Calculated properties

Crystal & Symmetry & Case & Functional & Result \\
\hline
Hf2ZrAgN & P2/m & As substituting for N, 1 in 6 & r²SCAN & length of lattice vector a 4.485 Å; lattice parameter b 4.497 Å; c-axis lattice parameter 4.543 Å; average bond length at the dopant site (6 nearest neighbors) 2.453 Å; relative change in volume per atom 5.773 % \\
Al1 Cu1 Ga1 & P4/nmm & (100) facet, slab thickness = 10.2 Å & r2SCAN+D3(BJ) & computed E_gap 0.00 eV \\
Au1 Ir2 Zn3 & P2/m & - & HISS & volume per atom 14.0 Å³/atom \\
Al2 Pd8 Sb1 & C2/m & (110) facet, slab thickness = 11.6 Å & r²SCAN & γ_surf 1.53 J m-2 \\